Calculated properties

| Crystal | Symmetry | System | Functional | Remark | (1+/3+) transition level above the valence band [eV] | (1+/3+) transition level below the conduction band [eV] | (1-/1+) transition level above the valence band [eV] | (1-/1+) transition level below the conduction band [eV] |
|---|---|---|---|---|---|---|---|---|
| hexagonal LiMg<sub>2</sub>RuH<sub>7</sub> | P6<sub>3</sub>/mmc, no. 194 | Cu substitutional on Mg (Cu<sub>Mg</sub>) | r²SCAN with HSE06 band edges | further charges may be stable | 1.15 | 3.40 | 2.52 | 2.02 |